crystal & symmetry & system & measured & theory & remark & E$_{surf}$ [J/m^2] \\
\hline
SrGeTeO6 & P312 & (2-1-12) surface & - & r2SCAN meta-GGA & - & 1.03 \\
Mo2MnB2 & P4/mbm & (110) surface & - & r2SCAN meta-GGA & - & 3.37 \\
Zr$_4$CuAl & P$\bar{6}$m2, No. 187 & (11$\bar{2}$4) surface plane & - & r2SCAN meta-GGA & perhaps lowered by a distortion & 1.80 \\
Lu$_3$InS$_6$ & Cmc2$_1$, No. 36 & (110) surface plane & - & r²SCAN+rVV10 & - & 0.67 \\
GdPb & P4/mmm, No. 123 & (211) surface plane & - & r2SCAN meta-GGA & - & 0.80 \\
Th2S3-type Ti2O3 & Pnma & (301) surface & - & r2SCAN meta-GGA & perhaps lowered by a distortion & 1.63 \\
V$_3$Mn$_3$Si$_2$ & R32, No. 155 & (01$\bar{1}$1) surface plane & - & r2SCAN meta-GGA & - & 2.33 \\
Y$_3$Pd$_2$Si$_3$ & Cmcm, No. 63 & (041) surface plane & - & r2SCAN meta-GGA & perhaps lowered by a distortion & 1.33 \\
MgAs2O6 & P-31m & (0001) surface & - & r2SCAN meta-GGA & - & 1.07 \\
Sr2Si5N8 & Pmn21 & (100) surface & - & r2SCAN meta-GGA & - & 1.98 \\
Mn3Co4Ge & R-3m & (0001) surface & - & r2SCAN meta-GGA & - & 2.23 \\
Nd$_2$Rh$_4$Sn$_3$ & Cmce, No. 64 & (021) surface plane & - & r2SCAN meta-GGA & - & 1.29 \\
Gd$_2$Co$_2$Zn & Immm, No. 71 & (112) surface plane & - & r2SCAN meta-GGA & - & 1.11 \\
rhodium diantimonide & P2$_1$/c, No. 14 & (010) surface plane & - & r2SCAN meta-GGA & - & 1.04 \\
HfCoGe & Pnma, No. 62 & (101) surface plane & - & r2SCAN meta-GGA & - & 1.91 \\
hexagonal gallium monophosphide & - & (10$\bar{1}$3) surface plane & GaP (F-43m): surface energy = 2 J/m² (single crystal, (111) face, indentation bend fracture) & r²SCAN+rVV10 & - & 1.16 \\
Na13Cd3 & Amm2 & (111) surface & - & r²SCAN+rVV10 & - & 0.32 \\
B2 ScIr & - & (110) surface plane & - & r2SCAN meta-GGA & - & 2.09 \\
Al$_2$BiP & I$\bar{4}$2d, No. 122 & (110) surface plane & - & r²SCAN+rVV10 & - & 0.79 \\
Y$_4$ZnS$_2$ & Cmcm, No. 63 & (130) surface plane & - & r2SCAN meta-GGA & - & 0.90 \\
ScInS$_3$ & R3m, No. 160 & (11$\bar{2}$0) surface plane & - & r²SCAN+rVV10 & - & 0.84 \\
LiGdTe2 & P3m1 & (01-12) surface & - & r2SCAN meta-GGA & - & 0.35 \\
Ag2In2TeSe3 & C2 & (210) surface & - & r²SCAN+rVV10 & - & 0.47 \\
Ti6ON & P-31c & (11-23) surface & - & r2SCAN meta-GGA & - & 2.22 \\